formula & space group & method & result \\
\hline
Rh$_3$ZnC & Pm-3m, no. 221 & r²SCAN & CIE 1976 lightness 81; CIELAB a* 3; CIELAB b* 7; chroma in the CIE L*a*b* colour space 8 \\
CoMn$_2$Ti$_2$S$_8$ & C2/m, no. 12 & r²SCAN & computed energy band gap 0.0 eV \\
Rb$_2$Eu(CO$_3$)$_2$ & R-3m, no. 166 & r²SCAN & C–O nearest-neighbor distance 1.29 Å; Eu–O nearest-neighbor distance 2.47 Å; Rb–O nearest-neighbor distance 2.95 Å \\
V$_6$Mn$_7$ & R-3m, no. 166 & r²SCAN & average net Bader charge per V atom 0.62 e; average net Bader charge per Mn atom -0.53 e \\